DFT results

formula	symmetry	system	functional	result
TlCrOsO6	P312	(11-20) surface, 5.1 Å film	EV93	highest spin moment of any atom 1.053 μB
AmOCl	P4/nmm	(100) surface, 3.9 Å slab	r2SCAN	electron affinity (EA) 4.60 eV
alpha-Fe	-	Sb_Fe, sublattice concentration 1/32	PBEsol	substitution energy E_sub 0.42 eV
GaIn3Sb4Se4Te8	Pm	-	rev-vdW-DF2	mass density 6.277 g/cm^3; avg. NN distance rNN 2.880 Å; unit-cell edge length a 7.359 Å; b-axis lattice constant 4.199 Å; c 19.42 Å; conventional unit cell angle β 99.48 °